DFT results

crystal	symmetry	theory	density of states within about 0.2 eV of the Fermi level [states/eV per atom]
rhombohedral Ta4Mo3	No. 160	rev-vdW-DF2	0.817